Relaxed structures from a DFT study of these cases, among others:
- the reaction 1/2 Cl2(g) → Cl(surface) on initially bare AlN(10-10), after adsorbing 2.2 Cl per nm²
- the reaction Cl(g) → Cl(surface) on initially bare AlN(10-10), after adsorbing 2.2 Cl per nm²
- the reaction HCl(g) → Cl(surface) + 1/2 H2(g) on initially bare AlN(10-10), after adsorbing 2.2 Cl per nm²
- the reaction 1/2 Cl2(g) → Cl(surface) on initially bare AlN(10-10), after adsorbing 4.3 Cl per nm²
- the reaction Cl(g) → Cl(surface) on initially bare AlN(10-10), after adsorbing 4.3 Cl per nm²
- the reaction HCl(g) → Cl(surface) + 1/2 H2(g) on initially bare AlN(10-10), after adsorbing 4.3 Cl per nm²
- the removal of one surface atom as AlCl3(g) on initially bare AlN(10-10), after adsorbing 4.3 Cl per nm²
- the reaction 1/2 Cl2(g) → Cl(surface) on initially bare AlN(10-10), after adsorbing 6.5 Cl per nm²

They can include metastable forms and reference structures, such as a clean host or a free molecule. Learned potentials proposed many of the starting structures, and made any amorphous part.

The surface at one coverage (Al48Cl2N48), relaxed in r2SCAN+rVV10 with the first 48 atoms held:
98
Lattice="10.556 0 0 -4.6852 8.7729 0 0 0 28" pbc="T T F"
N 8.3 0.931 2.001
N 0.482 2.393 2
N 3.22 3.856 2
N 5.958 5.318 2
N -1.861 6.78 2
N 0.877 8.242 2
Al 1.306 0.851 2.201
Al 4.044 2.313 2.201
Al 6.782 3.775 2.202
Al -1.037 5.237 2.201
Al 1.701 6.699 2.201
Al 4.439 8.161 2.201
Al 6.656 0.716 2.763
N 3.024 0.928 2.84
Al -1.162 2.178 2.763
N 5.762 2.39 2.84
Al 1.576 3.64 2.763
N -2.057 3.853 2.84
Al 4.313 5.102 2.763
N 0.681 5.315 2.84
Al -3.505 6.564 2.763
N 3.419 6.777 2.84
Al -0.767 8.026 2.763
N -4.399 8.239 2.84
N 6.92 0.221 4.64
N -0.898 1.683 4.64
N 1.84 3.146 4.64
N 4.577 4.608 4.64
N -3.241 6.07 4.64
N -0.503 7.532 4.64
Al -0.009 0.019 4.68
Al 2.728 1.482 4.68
Al 5.466 2.944 4.681
Al -2.352 4.406 4.681
Al 0.386 5.868 4.68
Al 3.124 7.33 4.68
Al 5.277 0.003 5.512
N 1.644 0.218 5.535
Al 8.015 1.465 5.512
N 4.381 1.68 5.535
Al 0.197 2.927 5.512
N 7.119 3.143 5.536
Al 2.934 4.389 5.512
N -0.699 4.605 5.535
Al 5.673 5.851 5.512
N 2.039 6.067 5.535
Al -2.146 7.314 5.512
N 4.777 7.529 5.535
Al 1.364 0.741 7.33
N 8.292 0.95 7.325
Al 4.109 2.196 7.338
N 0.471 2.414 7.32
Al 6.839 3.663 7.348
N 3.209 3.873 7.325
Al -0.977 5.125 7.344
N 5.951 5.344 7.331
Al 1.761 6.589 7.347
N -1.87 6.797 7.316
Al 4.499 8.042 7.338
N 0.858 8.262 7.331
Al 6.634 0.747 8.185
N 3.005 0.934 8.21
Al -1.186 2.231 8.179
N 5.744 2.413 8.219
Al 1.545 3.689 8.179
N 8.478 3.888 8.214
Al 4.299 5.137 8.185
N 0.664 5.352 8.214
Al -3.494 6.586 8.21
N 3.409 6.804 8.218
Al -0.791 8.03 8.21
N -4.394 8.258 8.21
N 6.929 0.193 10.03
Al 2.816 1.504 10
N 9.666 1.647 9.992
N 1.865 3.118 9.992
N 4.595 4.584 10.03
N -3.208 6.085 10.042
N -0.534 7.513 10.042
Al 5.793 8.732 10
Al 5.492 2.909 10.099
Al -2.32 4.379 10.102
Al 0.39 5.826 10.102
Al 3.138 7.289 10.099
Al 5.212 0.091 10.683
Al 7.954 1.583 10.657
Al 0.167 2.983 10.736
Al 2.87 4.505 10.657
Al 5.636 5.955 10.683
N 1.628 0.248 10.833
N 7.134 3.127 10.85
N -0.662 4.535 10.828
N 2.043 6.046 10.85
N 4.397 1.65 10.855
N 4.793 7.499 10.855
Al -2.132 7.288 10.995
Cl 1.172 1.101 12.334
Cl -1.955 6.957 13.085

The surface at one coverage (Al48Cl2N48, net moment 2 μB), relaxed in r2SCAN+rVV10 with the first 48 atoms held:
98
Lattice="10.556 0 0 -4.6852 8.7729 0 0 0 28" pbc="T T F"
N 8.3 0.931 2.001
N 0.482 2.393 2
N 3.22 3.856 2
N 5.958 5.318 2
N -1.861 6.78 2
N 0.877 8.242 2
Al 1.306 0.851 2.201
Al 4.044 2.313 2.201
Al 6.782 3.775 2.202
Al -1.037 5.237 2.201
Al 1.701 6.699 2.201
Al 4.439 8.161 2.201
Al 6.656 0.716 2.763
N 3.024 0.928 2.84
Al -1.162 2.178 2.763
N 5.762 2.39 2.84
Al 1.576 3.64 2.763
N -2.057 3.853 2.84
Al 4.313 5.102 2.763
N 0.681 5.315 2.84
Al -3.505 6.564 2.763
N 3.419 6.777 2.84
Al -0.767 8.026 2.763
N -4.399 8.239 2.84
N 6.92 0.221 4.64
N -0.898 1.683 4.64
N 1.84 3.146 4.64
N 4.577 4.608 4.64
N -3.241 6.07 4.64
N -0.503 7.532 4.64
Al -0.009 0.019 4.68
Al 2.728 1.482 4.68
Al 5.466 2.944 4.681
Al -2.352 4.406 4.681
Al 0.386 5.868 4.68
Al 3.124 7.33 4.68
Al 5.277 0.003 5.512
N 1.644 0.218 5.535
Al 8.015 1.465 5.512
N 4.381 1.68 5.535
Al 0.197 2.927 5.512
N 7.119 3.143 5.536
Al 2.934 4.389 5.512
N -0.699 4.605 5.535
Al 5.673 5.851 5.512
N 2.039 6.067 5.535
Al -2.146 7.314 5.512
N 4.777 7.529 5.535
Al 1.36 0.734 7.341
N 8.287 0.951 7.327
Al 4.102 2.204 7.336
N 0.472 2.415 7.327
Al 6.848 3.665 7.342
N 3.209 3.875 7.317
Al -0.982 5.121 7.341
N 5.945 5.338 7.328
Al 1.759 6.59 7.335
N -1.87 6.802 7.327
Al 4.505 8.052 7.341
N 0.867 8.261 7.317
Al 6.63 0.74 8.197
N 3.015 0.953 8.208
Al -1.18 2.21 8.193
N 5.746 2.411 8.208
Al 1.569 3.674 8.196
N -2.07 3.878 8.224
Al 4.288 5.126 8.197
N 0.673 5.339 8.208
Al -3.522 6.597 8.194
N 3.403 6.797 8.208
Al -0.773 8.061 8.197
N -4.413 8.264 8.224
N 6.927 0.199 10.006
Al 2.672 1.438 10.035
N -0.885 1.658 10.04
Al 5.533 2.967 10.036
N 1.853 3.128 10.005
N 4.585 4.587 10.006
Al 0.33 5.824 10.036
N -3.227 6.045 10.041
Al 3.191 7.353 10.036
N -0.489 7.514 10.006
Al -2.331 4.368 10.11
Al -4.675 8.754 10.11
N 2.079 5.992 10.649
N 4.421 1.606 10.65
Al 7.949 1.562 10.687
Al 0.154 3.035 10.687
Al 5.607 5.948 10.687
Al -2.189 7.423 10.687
N 1.658 0.192 10.862
N 7.133 3.116 10.862
Al 2.95 4.361 10.905
N -0.683 4.578 10.863
N 4.79 7.502 10.862
Al 0.607 8.747 10.906
Cl 3.236 3.818 12.941
Cl 0.899 8.204 12.941

The surface at one coverage (Al48Cl4N48, net moment 2 μB), relaxed in r2SCAN+rVV10 with the first 48 atoms held:
100
Lattice="10.556 0 0 -4.6852 8.7729 0 0 0 28" pbc="T T F"
N 8.3 0.931 2.001
N 0.482 2.393 2
N 3.22 3.856 2
N 5.958 5.318 2
N -1.861 6.78 2
N 0.877 8.242 2
Al 1.306 0.851 2.201
Al 4.044 2.313 2.201
Al 6.782 3.775 2.202
Al -1.037 5.237 2.201
Al 1.701 6.699 2.201
Al 4.439 8.161 2.201
Al 6.656 0.716 2.763
N 3.024 0.928 2.84
Al -1.162 2.178 2.763
N 5.762 2.39 2.84
Al 1.576 3.64 2.763
N -2.057 3.853 2.84
Al 4.313 5.102 2.763
N 0.681 5.315 2.84
Al -3.505 6.564 2.763
N 3.419 6.777 2.84
Al -0.767 8.026 2.763
N -4.399 8.239 2.84
N 6.92 0.221 4.64
N -0.898 1.683 4.64
N 1.84 3.146 4.64
N 4.577 4.608 4.64
N -3.241 6.07 4.64
N -0.503 7.532 4.64
Al -0.009 0.019 4.68
Al 2.728 1.482 4.68
Al 5.466 2.944 4.681
Al -2.352 4.406 4.681
Al 0.386 5.868 4.68
Al 3.124 7.33 4.68
Al 5.277 0.003 5.512
N 1.644 0.218 5.535
Al 8.015 1.465 5.512
N 4.381 1.68 5.535
Al 0.197 2.927 5.512
N 7.119 3.143 5.536
Al 2.934 4.389 5.512
N -0.699 4.605 5.535
Al 5.673 5.851 5.512
N 2.039 6.067 5.535
Al -2.146 7.314 5.512
N 4.777 7.529 5.535
Al 1.369 0.768 7.316
N 8.294 0.978 7.332
Al 4.111 2.2 7.324
Al 6.846 3.667 7.343
N 3.198 3.863 7.311
Al -0.975 5.117 7.344
N 5.963 5.33 7.305
Al 1.735 6.584 7.323
N -1.871 6.779 7.33
Al 4.486 8.066 7.308
N 0.863 8.27 7.341
N 0.454 2.437 7.361
Al 4.297 5.133 8.144
N 3.4 6.788 8.125
N -4.388 8.236 8.106
Al 6.669 0.743 8.243
N 3.024 0.942 8.178
N 5.772 2.421 8.234
N 0.642 5.344 8.245
Al 7.032 6.583 8.202
Al -0.796 8.038 8.215
Al 9.367 2.206 8.299
Al 1.569 3.678 8.268
N 8.461 3.91 8.314
N 4.597 4.64 9.914
Al 3.062 7.19 9.929
Al -4.629 8.674 9.873
N 6.952 0.143 10.027
Al 2.863 1.466 9.993
N 9.67 1.554 10.021
Al 5.331 2.933 9.99
N 1.97 3.13 10.056
Al -2.333 4.591 10.051
Al 0.431 5.903 10.076
N 7.235 6.192 10.112
N -0.578 7.532 10.069
Al 5.266 0.066 10.721
N 4.682 7.637 10.734
N 1.544 0.454 10.82
N 4.449 1.629 10.838
N 2.036 6.03 10.822
Al 0.582 2.227 10.924
Al 2.97 4.511 10.875
N -0.684 4.61 10.936
Al 5.47 5.983 10.915
Al -2.262 7.554 11.026
Al 8.462 0.571 11.074
Cl 7.103 3.243 11.389
N -0.234 3.757 11.781
Cl 4.469 5.011 12.766
Cl -2.018 6.973 13.052
Cl 8.294 0.834 13.165

The surface at one coverage (Al48Cl4N48, net moment 2 μB), relaxed in r2SCAN+rVV10 with the first 48 atoms held:
100
Lattice="10.556 0 0 -4.6852 8.7729 0 0 0 28" pbc="T T F"
N 8.3 0.931 2.001
N 0.482 2.393 2
N 3.22 3.856 2
N 5.958 5.318 2
N -1.861 6.78 2
N 0.877 8.242 2
Al 1.306 0.851 2.201
Al 4.044 2.313 2.201
Al 6.782 3.775 2.202
Al -1.037 5.237 2.201
Al 1.701 6.699 2.201
Al 4.439 8.161 2.201
Al 6.656 0.716 2.763
N 3.024 0.928 2.84
Al -1.162 2.178 2.763
N 5.762 2.39 2.84
Al 1.576 3.64 2.763
N -2.057 3.853 2.84
Al 4.313 5.102 2.763
N 0.681 5.315 2.84
Al -3.505 6.564 2.763
N 3.419 6.777 2.84
Al -0.767 8.026 2.763
N -4.399 8.239 2.84
N 6.92 0.221 4.64
N -0.898 1.683 4.64
N 1.84 3.146 4.64
N 4.577 4.608 4.64
N -3.241 6.07 4.64
N -0.503 7.532 4.64
Al -0.009 0.019 4.68
Al 2.728 1.482 4.68
Al 5.466 2.944 4.681
Al -2.352 4.406 4.681
Al 0.386 5.868 4.68
Al 3.124 7.33 4.68
Al 5.277 0.003 5.512
N 1.644 0.218 5.535
Al 8.015 1.465 5.512
N 4.381 1.68 5.535
Al 0.197 2.927 5.512
N 7.119 3.143 5.536
Al 2.934 4.389 5.512
N -0.699 4.605 5.535
Al 5.673 5.851 5.512
N 2.039 6.067 5.535
Al -2.146 7.314 5.512
N 4.777 7.529 5.535
Al 1.383 0.758 7.323
N 8.265 0.962 7.332
Al 4.109 2.194 7.344
N 0.466 2.421 7.341
Al 6.835 3.662 7.343
N 3.226 3.864 7.33
Al -0.98 5.118 7.325
N 5.944 5.319 7.305
Al 1.734 6.6 7.316
N -1.855 6.802 7.311
Al 4.492 8.069 7.308
N 0.857 8.29 7.36
Al -3.522 6.595 8.144
N 3.415 6.765 8.106
N -4.398 8.261 8.125
N 3.021 0.977 8.245
Al 9.364 2.181 8.243
Al 1.582 3.67 8.215
N 8.468 3.86 8.234
Al 4.309 5.128 8.202
N 0.67 5.321 8.177
Al 6.647 0.754 8.299
N 5.734 2.454 8.314
Al -0.795 8.053 8.269
N 7.277 6.072 9.914
Al 3.185 7.21 9.872
Al -4.545 8.765 9.93
N 7.02 0.139 10.02
N -0.851 1.613 10.028
Al -2.268 4.511 9.99
Al 0.324 5.747 9.993
Al 2.674 1.464 10.077
Al 5.302 3.03 10.05
N 1.881 3.208 10.069
N 4.52 4.742 10.112
N -0.562 7.414 10.056
Al 0.151 2.972 10.721
N 4.739 7.667 10.733
N 1.676 0.199 10.822
N -0.694 4.52 10.838
N 1.899 6.281 10.82
N 4.369 1.671 10.936
Al 5.675 6.092 10.915
Al -2.266 7.352 10.874
Al 0.96 8.066 10.924
Al 2.8 4.619 11.026
Al 8.508 0.595 11.074
Cl 7.045 3.211 11.388
N 4.829 0.822 11.781
Cl 7.035 6.382 12.767
Cl 3.145 4.094 13.052
Cl 8.374 0.875 13.165

The surface at one coverage (Al48Cl6N48), relaxed in r2SCAN+rVV10 with the first 48 atoms held:
102
Lattice="10.556 0 0 -4.6852 8.7729 0 0 0 28" pbc="T T F"
N 8.3 0.931 2.001
N 0.482 2.393 2
N 3.22 3.856 2
N 5.958 5.318 2
N -1.861 6.78 2
N 0.877 8.242 2
Al 1.306 0.851 2.201
Al 4.044 2.313 2.201
Al 6.782 3.775 2.202
Al -1.037 5.237 2.201
Al 1.701 6.699 2.201
Al 4.439 8.161 2.201
Al 6.656 0.716 2.763
N 3.024 0.928 2.84
Al -1.162 2.178 2.763
N 5.762 2.39 2.84
Al 1.576 3.64 2.763
N -2.057 3.853 2.84
Al 4.313 5.102 2.763
N 0.681 5.315 2.84
Al -3.505 6.564 2.763
N 3.419 6.777 2.84
Al -0.767 8.026 2.763
N -4.399 8.239 2.84
N 6.92 0.221 4.64
N -0.898 1.683 4.64
N 1.84 3.146 4.64
N 4.577 4.608 4.64
N -3.241 6.07 4.64
N -0.503 7.532 4.64
Al -0.009 0.019 4.68
Al 2.728 1.482 4.68
Al 5.466 2.944 4.681
Al -2.352 4.406 4.681
Al 0.386 5.868 4.68
Al 3.124 7.33 4.68
Al 5.277 0.003 5.512
N 1.644 0.218 5.535
Al 8.015 1.465 5.512
N 4.381 1.68 5.535
Al 0.197 2.927 5.512
N 7.119 3.143 5.536
Al 2.934 4.389 5.512
N -0.699 4.605 5.535
Al 5.673 5.851 5.512
N 2.039 6.067 5.535
Al -2.146 7.314 5.512
N 4.777 7.529 5.535
Al 1.358 0.743 7.328
N 8.284 0.986 7.347
Al 4.108 2.225 7.307
Al 6.853 3.653 7.338
N 3.189 3.875 7.31
Al -1.001 5.13 7.319
N 5.962 5.325 7.315
Al 1.756 6.592 7.321
N -1.874 6.81 7.339
Al 4.488 8.078 7.308
N 0.86 8.257 7.339
N 0.475 2.417 7.353
N 3.405 6.804 8.142
N 3.053 0.961 8.187
N 5.723 2.403 8.219
N -2.054 3.904 8.249
Al 4.291 5.141 8.159
N 0.646 5.309 8.196
Al 7.017 6.601 8.228
Al -0.775 8.047 8.244
N 6.137 8.263 8.154
Al 6.639 0.738 8.253
Al -1.159 2.211 8.308
Al 1.569 3.651 8.257
Al 2.724 1.484 9.909
N 4.522 4.598 9.927
Al 0.375 5.851 9.921
N 6.958 0.209 10.029
Al 5.553 3.056 9.97
Al 8.039 4.407 10.012
Al 3.252 7.345 9.95
Al 5.791 8.706 9.971
N -0.886 1.66 10.102
N 1.923 3.184 10.103
N 7.288 6.11 10.064
N -0.558 7.499 10.087
N 1.545 0.406 10.73
N 7.099 3.145 10.806
N 1.929 6.275 10.773
N 4.815 7.455 10.775
Al 2.898 4.63 10.925
Al 5.561 5.863 10.876
Al 7.972 1.548 10.971
Al -2.306 7.508 10.963
Al 1.019 8.034 10.961
Al 0.631 2.133 11.134
Cl 4.424 1.61 11.413
Cl -0.717 4.591 11.374
Cl 4.167 4.873 12.784
Cl 8.037 0.923 13.024
N 0.872 7.895 13.01
Cl -2.284 7.051 13.05
Cl 0.945 2.564 13.19
N 0.835 7.636 14.07

The surface at one coverage (Al48Cl8N48), relaxed in r2SCAN+rVV10 with the first 48 atoms held:
104
Lattice="10.556 0 0 -4.6852 8.7729 0 0 0 28" pbc="T T F"
N 8.3 0.931 2.001
N 0.482 2.393 2
N 3.22 3.856 2
N 5.958 5.318 2
N -1.861 6.78 2
N 0.877 8.242 2
Al 1.306 0.851 2.201
Al 4.044 2.313 2.201
Al 6.782 3.775 2.202
Al -1.037 5.237 2.201
Al 1.701 6.699 2.201
Al 4.439 8.161 2.201
Al 6.656 0.716 2.763
N 3.024 0.928 2.84
Al -1.162 2.178 2.763
N 5.762 2.39 2.84
Al 1.576 3.64 2.763
N -2.057 3.853 2.84
Al 4.313 5.102 2.763
N 0.681 5.315 2.84
Al -3.505 6.564 2.763
N 3.419 6.777 2.84
Al -0.767 8.026 2.763
N -4.399 8.239 2.84
N 6.92 0.221 4.64
N -0.898 1.683 4.64
N 1.84 3.146 4.64
N 4.577 4.608 4.64
N -3.241 6.07 4.64
N -0.503 7.532 4.64
Al -0.009 0.019 4.68
Al 2.728 1.482 4.68
Al 5.466 2.944 4.681
Al -2.352 4.406 4.681
Al 0.386 5.868 4.68
Al 3.124 7.33 4.68
Al 5.277 0.003 5.512
N 1.644 0.218 5.535
Al 8.015 1.465 5.512
N 4.381 1.68 5.535
Al 0.197 2.927 5.512
N 7.119 3.143 5.536
Al 2.934 4.389 5.512
N -0.699 4.605 5.535
Al 5.673 5.851 5.512
N 2.039 6.067 5.535
Al -2.146 7.314 5.512
N 4.777 7.529 5.535
Al 1.357 0.769 7.307
Al 4.119 2.215 7.313
Al 6.854 3.671 7.348
N 3.203 3.871 7.336
Al -0.977 5.117 7.337
N 5.96 5.33 7.328
Al 1.739 6.588 7.304
N -1.862 6.782 7.314
Al 4.466 8.069 7.298
N 0.875 8.271 7.324
N 8.281 0.986 7.355
N 0.439 2.432 7.356
N 3.026 0.955 8.121
N 3.393 6.759 8.126
N 6.139 8.241 8.076
N 5.764 2.452 8.239
Al 4.311 5.114 8.221
N 0.669 5.32 8.23
Al -3.518 6.607 8.192
Al -0.786 8.062 8.187
Al 6.641 0.755 8.274
Al 9.376 2.202 8.349
Al 1.568 3.632 8.279
N -2.075 3.918 8.336
Al 5.889 8.685 9.838
Al 2.86 1.457 9.927
Al 3.109 7.246 9.874
N 6.921 0.124 10.028
Al 5.301 2.936 10.008
Al -2.433 4.601 10.038
Al 0.378 5.917 9.951
N -0.541 7.518 9.987
N 9.681 1.605 10.107
N 1.878 3.113 10.071
N 4.564 4.679 10.067
N -3.296 6.228 10.071
N 1.573 0.373 10.647
N 4.649 7.674 10.725
N 4.429 1.599 10.776
N 2.021 6.006 10.82
Al 5.248 0.019 10.877
Al 2.948 4.308 11.037
N -0.808 4.824 11.031
Al 5.553 6.071 11.012
Al -2.211 7.583 10.972
Al 8.426 0.603 11.117
Al 0.688 2.02 11.097
Cl 7.077 3.2 11.334
N -0.398 4.777 12.193
Cl 1.693 6.901 12.312
Cl -1.375 7.797 12.946
Cl 3.287 4.038 13.082
Cl 6.057 6.008 13.063
Cl 7.885 0.825 13.162
Cl 0.539 2.081 13.18
Cl -1.573 4.461 13.472

The surface at one coverage (Al48Cl8N48), relaxed in r2SCAN+rVV10 with the first 48 atoms held:
104
Lattice="10.556 0 0 -4.6852 8.7729 0 0 0 28" pbc="T T F"
N 8.3 0.931 2.001
N 0.482 2.393 2
N 3.22 3.856 2
N 5.958 5.318 2
N -1.861 6.78 2
N 0.877 8.242 2
Al 1.306 0.851 2.201
Al 4.044 2.313 2.201
Al 6.782 3.775 2.202
Al -1.037 5.237 2.201
Al 1.701 6.699 2.201
Al 4.439 8.161 2.201
Al 6.656 0.716 2.763
N 3.024 0.928 2.84
Al -1.162 2.178 2.763
N 5.762 2.39 2.84
Al 1.576 3.64 2.763
N -2.057 3.853 2.84
Al 4.313 5.102 2.763
N 0.681 5.315 2.84
Al -3.505 6.564 2.763
N 3.419 6.777 2.84
Al -0.767 8.026 2.763
N -4.399 8.239 2.84
N 6.92 0.221 4.64
N -0.898 1.683 4.64
N 1.84 3.146 4.64
N 4.577 4.608 4.64
N -3.241 6.07 4.64
N -0.503 7.532 4.64
Al -0.009 0.019 4.68
Al 2.728 1.482 4.68
Al 5.466 2.944 4.681
Al -2.352 4.406 4.681
Al 0.386 5.868 4.68
Al 3.124 7.33 4.68
Al 5.277 0.003 5.512
N 1.644 0.218 5.535
Al 8.015 1.465 5.512
N 4.381 1.68 5.535
Al 0.197 2.927 5.512
N 7.119 3.143 5.536
Al 2.934 4.389 5.512
N -0.699 4.605 5.535
Al 5.673 5.851 5.512
N 2.039 6.067 5.535
Al -2.146 7.314 5.512
N 4.777 7.529 5.535
N 8.295 0.952 7.3
Al 4.049 2.199 7.342
N 0.471 2.407 7.321
Al 6.833 3.697 7.339
N 3.19 3.873 7.342
Al -0.953 5.165 7.34
N 5.955 5.34 7.322
Al 1.766 6.567 7.346
N -1.857 6.821 7.332
Al 4.512 8.03 7.333
N 0.866 8.255 7.307
Al 1.369 0.72 7.371
Al 6.587 0.815 8
Al -1.198 2.269 8.058
N 2.998 0.956 8.231
N 5.735 2.445 8.219
N -2.077 3.892 8.232
Al 4.329 5.073 8.223
N 0.671 5.349 8.214
Al -3.49 6.574 8.217
N 3.454 6.76 8.183
N 6.121 8.223 8.245
Al 1.536 3.664 8.294
Al -0.77 8.076 8.295
Al 5.302 2.817 10.046
Al -2.155 4.51 10.041
N -3.211 6.061 10.02
Al 3.282 6.973 10.01
Cl 6.993 0.248 10.066
Al 2.678 1.416 10.137
N 1.823 3.108 10.065
N 4.63 4.575 10.087
Al 0.456 5.894 10.094
N -0.452 7.536 10.063
Al 6.017 8.445 10.128
Cl 9.605 1.651 10.192
N 2.112 5.967 10.831
N 1.673 0.101 10.872
N 4.34 1.61 10.9
Al 2.931 4.36 10.918
N -0.618 4.66 10.894
Al 5.787 5.756 11.025
Al -2.103 7.32 10.975
N 4.762 7.37 11.042
Cl 7.138 3.118 11.315
Al 0.5 3.373 11.429
Al 0.194 8.748 11.387
Al 4.053 7.655 12.781
N -0.322 2.435 12.905
Cl 2.315 3.625 12.936
Cl 6.717 0.054 12.974
Cl 6.584 5.764 13.029
Cl -1.004 7.609 12.977
N -0.52 1.33 13.187
N 9.833 0.234 13.52
Cl 3.633 6.285 14.3

The surface at one coverage (Al48Cl8N48), relaxed in r2SCAN+rVV10 with the first 48 atoms held:
104
Lattice="10.556 0 0 -4.6852 8.7729 0 0 0 28" pbc="T T F"
N 8.3 0.931 2.001
N 0.482 2.393 2
N 3.22 3.856 2
N 5.958 5.318 2
N -1.861 6.78 2
N 0.877 8.242 2
Al 1.306 0.851 2.201
Al 4.044 2.313 2.201
Al 6.782 3.775 2.202
Al -1.037 5.237 2.201
Al 1.701 6.699 2.201
Al 4.439 8.161 2.201
Al 6.656 0.716 2.763
N 3.024 0.928 2.84
Al -1.162 2.178 2.763
N 5.762 2.39 2.84
Al 1.576 3.64 2.763
N -2.057 3.853 2.84
Al 4.313 5.102 2.763
N 0.681 5.315 2.84
Al -3.505 6.564 2.763
N 3.419 6.777 2.84
Al -0.767 8.026 2.763
N -4.399 8.239 2.84
N 6.92 0.221 4.64
N -0.898 1.683 4.64
N 1.84 3.146 4.64
N 4.577 4.608 4.64
N -3.241 6.07 4.64
N -0.503 7.532 4.64
Al -0.009 0.019 4.68
Al 2.728 1.482 4.68
Al 5.466 2.944 4.681
Al -2.352 4.406 4.681
Al 0.386 5.868 4.68
Al 3.124 7.33 4.68
Al 5.277 0.003 5.512
N 1.644 0.218 5.535
Al 8.015 1.465 5.512
N 4.381 1.68 5.535
Al 0.197 2.927 5.512
N 7.119 3.143 5.536
Al 2.934 4.389 5.512
N -0.699 4.605 5.535
Al 5.673 5.851 5.512
N 2.039 6.067 5.535
Al -2.146 7.314 5.512
N 4.777 7.529 5.535
Al 1.34 0.751 7.312
N 8.293 0.946 7.318
Al 4.079 2.238 7.305
N 0.472 2.431 7.336
Al 6.839 3.684 7.303
Al -0.964 5.14 7.317
N 5.933 5.346 7.336
Al 1.771 6.582 7.343
N -1.87 6.794 7.316
Al 4.484 8.051 7.318
N 0.878 8.241 7.316
N 3.187 3.916 7.351
N 3.006 0.936 8.111
N 5.76 2.402 8.105
Al 6.633 0.751 8.195
N -2.03 3.872 8.17
Al 7.04 6.579 8.243
Al -0.788 8.071 8.187
N 6.117 8.237 8.197
Al -1.16 2.181 8.253
Al 1.572 3.641 8.333
Al 4.312 5.11 8.328
N 0.664 5.361 8.308
N 3.4 6.823 8.305
Al 10.535 0.01 9.945
Al 2.752 1.363 9.895
Al 5.528 2.856 9.882
Al 8.164 4.413 9.878
N 6.852 0.347 10.035
N 9.619 1.644 10.036
N -3.186 6.084 10.018
Al 0.29 6.075 9.967
Al 3.094 7.545 9.979
N -0.569 7.673 10.027
N 1.874 3.045 10.059
N 4.629 4.525 10.054
N 1.51 0.35 10.843
N 4.295 1.831 10.77
N 7.065 3.332 10.806
N 4.705 7.594 11
Al 5.157 0.239 11.129
Al 7.952 1.692 11.088
Al -2.282 7.473 11.101
Al 0.624 2.14 11.217
Al 3.398 3.508 11.188
Al 6.087 5.054 11.196
Cl -0.675 4.66 11.351
Cl 2.037 6.166 11.396
N 4.589 7.649 12.242
Cl -0.789 8.045 12.849
Cl 6.633 0.82 12.851
Cl -1.012 1.925 12.875
Cl 4.687 4.419 12.94
Cl 7.209 6.26 12.851
Cl 1.947 2.957 12.953
N 4.481 7.628 13.355

The surface at one coverage (Al48Cl12N48), relaxed in r2SCAN+rVV10 with the first 48 atoms held:
108
Lattice="10.556 0 0 -4.6852 8.7729 0 0 0 28" pbc="T T F"
N 8.3 0.931 2.001
N 0.482 2.393 2
N 3.22 3.856 2
N 5.958 5.318 2
N -1.861 6.78 2
N 0.877 8.242 2
Al 1.306 0.851 2.201
Al 4.044 2.313 2.201
Al 6.782 3.775 2.202
Al -1.037 5.237 2.201
Al 1.701 6.699 2.201
Al 4.439 8.161 2.201
Al 6.656 0.716 2.763
N 3.024 0.928 2.84
Al -1.162 2.178 2.763
N 5.762 2.39 2.84
Al 1.576 3.64 2.763
N -2.057 3.853 2.84
Al 4.313 5.102 2.763
N 0.681 5.315 2.84
Al -3.505 6.564 2.763
N 3.419 6.777 2.84
Al -0.767 8.026 2.763
N -4.399 8.239 2.84
N 6.92 0.221 4.64
N -0.898 1.683 4.64
N 1.84 3.146 4.64
N 4.577 4.608 4.64
N -3.241 6.07 4.64
N -0.503 7.532 4.64
Al -0.009 0.019 4.68
Al 2.728 1.482 4.68
Al 5.466 2.944 4.681
Al -2.352 4.406 4.681
Al 0.386 5.868 4.68
Al 3.124 7.33 4.68
Al 5.277 0.003 5.512
N 1.644 0.218 5.535
Al 8.015 1.465 5.512
N 4.381 1.68 5.535
Al 0.197 2.927 5.512
N 7.119 3.143 5.536
Al 2.934 4.389 5.512
N -0.699 4.605 5.535
Al 5.673 5.851 5.512
N 2.039 6.067 5.535
Al -2.146 7.314 5.512
N 4.777 7.529 5.535
N 8.317 0.962 7.314
Al 4.081 2.203 7.325
N 0.48 2.439 7.332
Al 6.818 3.676 7.317
N 3.193 3.872 7.33
Al -0.989 5.11 7.343
N 5.947 5.35 7.3
Al 1.785 6.61 7.324
N -1.884 6.777 7.331
Al 4.505 8.059 7.337
N 0.874 8.254 7.28
Al 1.349 0.75 7.359
Al 1.537 3.725 8.148
Al -0.74 7.992 8.146
Al 6.661 0.749 8.198
N 3.034 0.913 8.232
N 5.727 2.395 8.178
N 8.45 3.858 8.209
N 3.425 6.785 8.213
Al 9.387 2.187 8.314
Al 4.319 5.112 8.255
N 0.677 5.393 8.253
Al 7.016 6.577 8.25
N -4.408 8.259 8.266
N 6.845 0.235 9.883
Al 5.436 2.935 9.915
N 4.721 4.558 9.935
Al 3.062 7.429 9.935
N -0.694 1.739 10.024
Al -2.308 4.473 9.952
Al 10.509 0.076 10.053
Al 3.03 0.736 10.06
Al 0.383 5.871 10.089
N 7.268 6.041 10.058
N -0.66 7.717 10.061
Cl 1.994 3.251 10.391
N -0.755 4.703 10.78
Al 5.607 5.746 10.949
N 4.729 7.479 10.851
N 4.431 1.622 11.042
Al 0.902 8.382 10.957
N -3.065 8.762 10.986
N 1.777 6.603 11.054
Al -2.132 7.032 11.122
Al -0.265 3.016 11.192
Cl 7.185 2.962 11.275
N 4.215 2.142 12.172
Cl 1.409 0.803 12.548
Cl 4.249 8.053 12.473
Al 2.235 6.716 12.788
Cl 5.746 5.34 13.035
N 4.097 2.606 13.18
Cl -1.643 6.779 13.155
Cl 1.126 8.623 13.244
Cl -0.774 3.153 13.381
Cl 2.283 5.321 14.297
Cl 8.749 0.312 15.254
Cl 1.535 1.567 15.424
Al -0.531 2.016 15.39
Cl -1.2 3.481 16.712
